Relaxed structures from a DFT study of F on C's site at the C core of the Lomer edge dislocation in SiC (F-43m)

They can include metastable forms and reference structures, such as a clean host or a free molecule. Learned potentials proposed many of the starting structures, and made any amorphous part.

The defect in the dipole's cell (C279FSi280, charge +1), relaxed in r2SCAN:
560
Lattice="15.3561 -15.482 -1.5404 15.3562 15.482 1.5401 0 0 12.3218" pbc="T T T"
Si 15.347 -13.816 0.005
C 13.941 -12.65 0.003
C 16.985 -12.722 0.002
Si 15.754 -9.395 0.001
Si 18.832 -9.439 0.001
Si 12.744 -9.317 0.001
Si 9.73 -9.207 0
C 14.279 -8.267 0
C 17.315 -8.304 0.001
C 20.432 -8.348 0.001
C 8.187 -8.204 -0.002
C 11.272 -8.214 -0.001
Si 6.65 -5.166 -0.001
Si 9.724 -5.165 -0.001
Si 12.731 -5.074 0
Si 15.725 -4.991 0
Si 18.809 -4.949 0
Si 21.951 -4.874 0.002
Si 25.119 -4.869 0.003
C 8.187 -4.181 -0.001
C 5.181 -4.063 -0.001
C 11.194 -4.063 0
C 14.157 -3.91 0
C 17.204 -3.863 0
C 20.324 -3.79 0
C 26.758 -3.781 0.005
C 23.537 -3.676 0.003
Si 7.041 -1.043 0
Si 9.335 -1.042 0
Si 4.195 -0.678 0
Si 12.183 -0.678 0
Si 1.165 -0.584 0.001
Si 15.215 -0.584 0
Si 18.277 -0.52 0
Si 28.834 -0.523 0.002
Si 21.416 -0.353 -0.006
Si 25.821 -0.445 0.03
F 24.949 1.091 0.248
C 15.083 -14.904 1.542
Si 14.093 -11.56 1.546
Si 17.137 -11.628 1.543
C 18.766 -10.558 1.542
C 15.674 -10.488 1.542
C 12.694 -10.371 1.545
Si 8.186 -7.188 1.538
Si 11.272 -7.189 1.54
Si 14.288 -7.196 1.541
Si 17.324 -7.192 1.541
Si 20.432 -7.199 1.541
Si 23.541 -7.2 1.541
C 6.641 -6.183 1.539
C 9.733 -6.183 1.539
C 12.776 -6.123 1.54
C 15.785 -6.084 1.541
C 18.862 -6.074 1.541
C 21.985 -6.027 1.541
Si 8.188 -3.177 1.54
Si 5.256 -3.021 1.54
Si 11.121 -3.02 1.54
Si 14.031 -2.824 1.541
Si 17.078 -2.763 1.542
Si 20.229 -2.668 1.542
Si 23.502 -2.52 1.53
C 6.773 -2.051 1.54
C 9.602 -2.051 1.54
C 3.938 -1.759 1.54
C 12.438 -1.76 1.54
C 15.449 -1.672 1.54
C 18.532 -1.616 1.541
C 28.563 -1.609 1.543
C 21.731 -1.479 1.536
C 25.367 -1.443 1.541
Si 6.245 1.437 1.541
Si 10.135 1.436 1.541
Si 3.067 1.6 1.542
Si 13.315 1.6 1.541
Si 16.399 1.664 1.539
Si 19.415 1.758 1.533
Si 22.242 2.029 1.481
C 8.186 2.412 1.542
C 4.789 2.658 1.541
C 11.587 2.658 1.541
C 14.749 2.76 1.541
C 17.799 2.832 1.541
C 20.698 3.038 1.547
C 23.55 3.282 1.508
Si 6.623 5.951 1.542
Si 9.751 5.951 1.542
Si 12.9 6.043 1.542
Si 15.98 6.084 1.541
Si 18.991 6.155 1.538
Si 21.999 6.267 1.535
C 8.187 7.12 1.542
C 11.297 7.137 1.542
C 14.415 7.18 1.542
C 17.454 7.214 1.54
C 20.461 7.267 1.538
Si 19.001 10.405 1.54
Si 12.921 10.532 1.543
Si 16.009 10.488 1.541
C 14.527 11.621 1.542
C 17.574 11.573 1.54
Si 26.87 -2.675 1.552
Si 27.703 1.759 1.557
C 26.425 3.048 1.555
Si 24.879 2.17 1.729
Si 15.33 -13.818 3.083
C 13.927 -12.652 3.082
C 16.978 -12.724 3.082
Si 15.754 -9.394 3.082
Si 18.832 -9.439 3.082
Si 12.746 -9.314 3.084
Si 9.728 -9.211 3.077
C 14.281 -8.265 3.082
C 17.316 -8.304 3.082
C 20.433 -8.347 3.082
C 8.187 -8.205 3.077
C 11.27 -8.215 3.079
Si 6.65 -5.166 3.079
Si 9.725 -5.165 3.08
Si 12.732 -5.075 3.081
Si 15.726 -4.991 3.082
Si 18.812 -4.949 3.082
Si 21.956 -4.871 3.08
Si 25.118 -4.869 3.08
C 8.187 -4.181 3.08
C 5.181 -4.063 3.08
C 11.194 -4.064 3.081
C 14.159 -3.91 3.081
C 17.206 -3.864 3.082
C 20.327 -3.791 3.082
C 26.756 -3.784 3.086
C 23.542 -3.672 3.076
Si 7.04 -1.041 3.08
Si 9.338 -1.041 3.08
Si 4.187 -0.678 3.081
Si 12.193 -0.678 3.081
Si 1.143 -0.584 3.083
Si 15.242 -0.583 3.08
Si 18.343 -0.517 3.078
Si 28.761 -0.516 3.086
Si 21.535 -0.367 3.072
Si 25.577 -0.363 3.1
C 5.903 0.378 3.081
C 10.474 0.377 3.081
C 2.809 0.516 3.081
C 13.57 0.516 3.08
C 16.656 0.576 3.079
C 19.754 0.67 3.077
C 27.348 0.676 3.086
C 24.359 1.046 3.093
C 22.728 1.06 3.07
Si 8.188 3.582 3.082
Si 4.915 3.764 3.082
Si 11.463 3.764 3.082
Si 14.601 3.852 3.081
Si 17.649 3.917 3.079
Si 20.598 4.086 3.072
Si 26.503 4.117 3.101
Si 23.538 4.278 3.073
C 6.598 4.789 3.082
C 9.776 4.789 3.082
C 12.965 4.926 3.082
C 16.061 4.994 3.082
C 19.05 5.104 3.081
C 22.013 5.253 3.07
C 25.076 5.255 3.074
Si 11.296 8.284 3.082
Si 14.408 8.289 3.082
Si 17.446 8.281 3.08
Si 20.459 8.289 3.078
C 12.867 9.412 3.083
C 15.947 9.398 3.082
C 18.956 9.358 3.08
C 9.742 9.46 3.082
Si 14.662 12.716 3.085
Si 17.704 12.656 3.082
C 16.285 13.812 3.082
C 15.077 -14.905 4.622
Si 14.085 -11.561 4.622
Si 17.133 -11.629 4.622
C 18.765 -10.558 4.622
C 15.67 -10.489 4.622
C 12.683 -10.376 4.621
Si 8.186 -7.189 4.618
Si 11.271 -7.19 4.619
Si 14.289 -7.195 4.622
Si 17.325 -7.192 4.622
Si 20.434 -7.198 4.621
Si 23.542 -7.199 4.622
C 6.641 -6.183 4.619
C 9.733 -6.184 4.62
C 12.776 -6.124 4.621
C 15.786 -6.084 4.622
C 18.864 -6.074 4.622
C 21.988 -6.026 4.621
Si 8.188 -3.177 4.62
Si 5.254 -3.02 4.62
Si 11.123 -3.019 4.62
Si 14.037 -2.823 4.621
Si 17.089 -2.759 4.621
Si 20.246 -2.665 4.62
Si 26.844 -2.665 4.628
Si 23.531 -2.53 4.622
C 6.773 -2.051 4.621
C 9.603 -2.051 4.621
C 3.935 -1.76 4.621
C 12.442 -1.76 4.621
C 15.459 -1.671 4.621
C 18.552 -1.612 4.62
C 28.541 -1.609 4.623
C 21.765 -1.478 4.619
C 25.329 -1.475 4.625
Si 6.242 1.437 4.621
Si 10.139 1.436 4.621
Si 3.059 1.599 4.622
Si 13.323 1.598 4.621
Si 16.411 1.661 4.62
Si 19.432 1.754 4.617
Si 27.668 1.762 4.628
Si 22.249 2.078 4.608
Si 24.835 2.087 4.643
C 8.186 2.412 4.622
C 4.786 2.657 4.622
C 11.591 2.658 4.622
C 14.757 2.758 4.621
C 17.811 2.828 4.62
C 20.7 3.042 4.618
C 26.394 3.043 4.624
C 23.545 3.314 4.614
Si 6.624 5.952 4.622
Si 9.751 5.951 4.622
Si 12.9 6.043 4.622
Si 15.981 6.084 4.621
Si 18.99 6.157 4.618
Si 22 6.265 4.614
C 8.187 7.12 4.622
C 11.297 7.137 4.622
C 14.416 7.18 4.623
C 17.454 7.215 4.621
C 20.462 7.266 4.617
Si 19.001 10.405 4.62
Si 12.92 10.533 4.625
Si 16.008 10.488 4.623
C 14.526 11.621 4.624
C 17.573 11.573 4.622
Si 15.329 -13.818 6.16
C 13.925 -12.652 6.162
C 16.977 -12.724 6.162
Si 15.754 -9.395 6.161
Si 18.832 -9.439 6.161
Si 12.744 -9.314 6.157
Si 9.728 -9.208 6.157
C 14.28 -8.266 6.161
C 17.315 -8.305 6.161
C 20.434 -8.347 6.162
C 8.186 -8.204 6.16
C 11.27 -8.214 6.161
Si 6.65 -5.166 6.16
Si 9.725 -5.165 6.16
Si 12.733 -5.074 6.161
Si 15.729 -4.989 6.161
Si 18.815 -4.947 6.161
Si 21.961 -4.872 6.163
Si 25.12 -4.87 6.164
C 8.187 -4.181 6.16
C 5.18 -4.063 6.16
C 11.195 -4.063 6.161
C 14.161 -3.909 6.161
C 17.21 -3.861 6.161
C 20.334 -3.788 6.161
C 26.753 -3.784 6.166
C 23.543 -3.681 6.164
Si 7.04 -1.041 6.161
Si 9.338 -1.041 6.161
Si 4.185 -0.678 6.161
Si 12.195 -0.678 6.161
Si 1.137 -0.583 6.162
Si 15.245 -0.583 6.161
Si 18.348 -0.517 6.16
Si 28.748 -0.515 6.163
Si 21.539 -0.367 6.159
Si 25.55 -0.368 6.166
C 5.901 0.377 6.161
C 10.476 0.377 6.161
C 2.806 0.515 6.162
C 13.572 0.515 6.161
C 16.66 0.575 6.161
C 19.757 0.67 6.16
C 27.337 0.674 6.163
C 22.723 1.065 6.155
C 24.356 1.055 6.161
Si 8.188 3.581 6.162
Si 4.913 3.764 6.162
Si 11.464 3.764 6.162
Si 14.603 3.851 6.161
Si 17.653 3.915 6.16
Si 20.603 4.093 6.157
Si 26.486 4.106 6.158
Si 23.539 4.288 6.153
C 6.598 4.789 6.162
C 9.777 4.789 6.162
C 12.967 4.925 6.162
C 16.063 4.992 6.161
C 19.052 5.103 6.159
C 22.011 5.262 6.157
C 25.074 5.262 6.158
Si 11.295 8.285 6.163
Si 14.407 8.29 6.163
Si 17.444 8.282 6.161
Si 20.459 8.289 6.158
C 12.866 9.412 6.164
C 15.946 9.399 6.162
C 18.956 9.358 6.16
C 9.742 9.46 6.162
Si 14.648 12.722 6.164
Si 17.699 12.657 6.162
C 16.276 13.812 6.162
C 15.081 -14.904 7.703
Si 14.091 -11.563 7.7
Si 17.135 -11.629 7.701
C 18.766 -10.558 7.701
C 15.672 -10.49 7.702
C 12.692 -10.373 7.701
Si 8.186 -7.188 7.7
Si 11.272 -7.188 7.7
Si 14.288 -7.196 7.701
Si 17.324 -7.192 7.701
Si 20.433 -7.198 7.702
Si 23.542 -7.198 7.704
C 6.641 -6.183 7.7
C 9.733 -6.183 7.7
C 12.776 -6.123 7.701
C 15.785 -6.085 7.701
C 18.863 -6.075 7.7
C 21.987 -6.025 7.704
Si 8.188 -3.177 7.7
Si 5.254 -3.02 7.701
Si 11.123 -3.019 7.701
Si 14.036 -2.823 7.701
Si 17.089 -2.759 7.701
Si 20.245 -2.666 7.701
Si 26.842 -2.662 7.704
Si 23.53 -2.528 7.706
C 6.772 -2.051 7.701
C 9.603 -2.051 7.701
C 3.934 -1.76 7.701
C 12.442 -1.76 7.701
C 15.459 -1.671 7.701
C 18.552 -1.612 7.701
C 28.54 -1.609 7.703
C 21.764 -1.477 7.701
C 25.328 -1.471 7.712
Si 6.242 1.436 7.701
Si 10.139 1.436 7.701
Si 3.059 1.599 7.701
Si 13.323 1.598 7.702
Si 16.411 1.661 7.702
Si 19.431 1.754 7.702
Si 27.668 1.761 7.696
Si 22.247 2.08 7.698
Si 24.834 2.096 7.664
C 8.186 2.412 7.702
C 4.785 2.657 7.702
C 11.591 2.658 7.702
C 14.757 2.758 7.702
C 17.811 2.828 7.701
C 20.698 3.043 7.697
C 26.394 3.044 7.699
C 23.542 3.318 7.697
Si 6.624 5.952 7.702
Si 9.751 5.952 7.703
Si 12.899 6.043 7.702
Si 15.979 6.085 7.701
Si 18.988 6.158 7.699
Si 21.997 6.271 7.696
C 8.187 7.121 7.703
C 11.296 7.138 7.703
C 14.414 7.181 7.702
C 17.452 7.216 7.7
C 20.459 7.269 7.699
Si 19 10.405 7.701
Si 12.915 10.536 7.704
Si 16.005 10.49 7.702
C 14.522 11.623 7.703
C 17.571 11.573 7.701
Si 15.342 -13.817 9.24
C 13.933 -12.653 9.243
C 16.982 -12.723 9.242
Si 15.754 -9.395 9.242
Si 18.832 -9.439 9.242
Si 12.744 -9.316 9.244
Si 9.73 -9.206 9.24
C 14.279 -8.267 9.242
C 17.315 -8.304 9.242
C 20.433 -8.348 9.242
C 8.187 -8.205 9.24
C 11.272 -8.214 9.241
Si 6.65 -5.166 9.24
Si 9.725 -5.165 9.24
Si 12.732 -5.074 9.241
Si 15.726 -4.991 9.24
Si 18.811 -4.949 9.24
Si 21.956 -4.87 9.246
Si 25.116 -4.866 9.249
C 8.187 -4.181 9.24
C 5.18 -4.063 9.241
C 11.194 -4.063 9.241
C 14.159 -3.91 9.241
C 17.205 -3.864 9.239
C 20.326 -3.792 9.24
C 26.751 -3.775 9.25
Si 7.04 -1.041 9.241
Si 9.337 -1.041 9.241
Si 4.186 -0.678 9.241
Si 12.193 -0.678 9.242
Si 1.141 -0.584 9.242
Si 15.241 -0.583 9.242
Si 18.342 -0.517 9.243
Si 28.758 -0.516 9.239
Si 21.53 -0.367 9.245
Si 25.577 -0.357 9.239
C 5.902 0.378 9.242
C 10.474 0.377 9.242
C 2.808 0.516 9.242
C 13.569 0.516 9.242
C 16.655 0.576 9.242
C 19.753 0.67 9.242
C 27.343 0.676 9.239
C 24.34 1.039 9.229
C 22.725 1.062 9.236
Si 8.187 3.582 9.242
Si 4.914 3.764 9.242
Si 11.462 3.764 9.242
Si 14.599 3.852 9.241
Si 17.647 3.918 9.241
Si 20.592 4.09 9.242
Si 26.501 4.122 9.216
Si 23.527 4.3 9.225
C 6.598 4.79 9.242
C 9.776 4.79 9.242
C 12.964 4.926 9.242
C 16.059 4.994 9.24
C 19.046 5.107 9.236
C 22.002 5.264 9.241
C 25.074 5.259 9.242
Si 11.294 8.286 9.245
Si 14.406 8.29 9.243
Si 17.445 8.281 9.241
Si 20.458 8.289 9.241
C 12.864 9.415 9.245
C 15.946 9.398 9.242
C 18.955 9.359 9.241
C 9.741 9.461 9.247
Si 14.647 12.722 9.242
Si 17.698 12.658 9.241
C 16.275 13.812 9.242
C 23.541 -3.669 9.254
Si 24.853 2.237 10.511
C 15.115 -14.901 10.784
Si 14.091 -11.562 10.783
Si 17.136 -11.629 10.782
C 18.766 -10.558 10.782
C 15.672 -10.49 10.782
C 12.684 -10.382 10.782
Si 8.187 -7.187 10.78
Si 11.272 -7.188 10.781
Si 14.288 -7.196 10.782
Si 17.324 -7.192 10.782
Si 20.432 -7.199 10.782
Si 23.541 -7.199 10.784
C 6.641 -6.183 10.78
C 9.733 -6.183 10.781
C 12.776 -6.123 10.781
C 15.785 -6.084 10.781
C 18.862 -6.074 10.781
C 21.985 -6.027 10.784
Si 8.188 -3.177 10.781
Si 5.255 -3.021 10.781
Si 11.121 -3.019 10.781
Si 14.03 -2.824 10.781
Si 17.077 -2.763 10.779
Si 20.226 -2.669 10.779
Si 26.867 -2.662 10.788
Si 23.495 -2.514 10.8
C 6.773 -2.051 10.781
C 9.602 -2.051 10.781
C 3.938 -1.759 10.782
C 12.438 -1.76 10.782
C 15.449 -1.672 10.781
C 18.531 -1.616 10.78
C 28.562 -1.607 10.784
C 21.727 -1.481 10.781
C 25.35 -1.41 10.811
Si 6.244 1.437 10.782
Si 10.135 1.436 10.782
Si 3.065 1.6 10.782
Si 13.315 1.6 10.782
Si 16.398 1.664 10.782
Si 27.694 1.75 10.771
Si 19.414 1.759 10.786
Si 22.236 2.035 10.82
C 8.185 2.412 10.782
C 4.788 2.658 10.782
C 11.586 2.659 10.782
C 14.748 2.761 10.781
C 17.797 2.833 10.779
C 20.692 3.043 10.763
C 26.415 3.042 10.78
C 23.524 3.312 10.793
Si 6.623 5.952 10.783
Si 9.751 5.951 10.783
Si 12.899 6.043 10.783
Si 15.979 6.084 10.782
Si 18.99 6.155 10.781
Si 21.998 6.268 10.784
C 8.187 7.12 10.784
C 11.296 7.137 10.784
C 14.414 7.18 10.783
C 17.453 7.214 10.781
C 20.46 7.267 10.781
Si 19 10.405 10.781
Si 12.917 10.537 10.786
Si 16.007 10.489 10.781
C 14.525 11.621 10.782
C 17.572 11.573 10.781
C 5.907 0.378 12.322
C 10.468 0.378 12.322
C 2.82 0.517 12.323
C 13.554 0.517 12.322
C 16.614 0.578 12.322
C 19.64 0.663 12.321
C 27.436 0.664 12.323
C 22.457 1.065 12.301
Si 8.187 3.581 12.323
Si 4.915 3.764 12.323
Si 11.462 3.764 12.323
Si 14.599 3.852 12.322
Si 17.648 3.917 12.321
Si 20.602 4.078 12.318
Si 26.484 4.11 12.33
Si 23.547 4.289 12.321
C 6.598 4.789 12.323
C 9.775 4.789 12.323
C 12.964 4.926 12.323
C 16.059 4.994 12.322
C 19.052 5.101 12.32
C 22.014 5.253 12.32
C 25.078 5.261 12.32
Si 11.295 8.284 12.324
Si 14.407 8.289 12.323
Si 17.445 8.281 12.321
Si 20.458 8.29 12.321
C 12.866 9.412 12.324
C 15.946 9.398 12.322
C 18.955 9.359 12.321
C 9.741 9.46 12.326
Si 14.66 12.716 12.321
Si 17.704 12.656 12.322
C 16.284 13.812 12.323
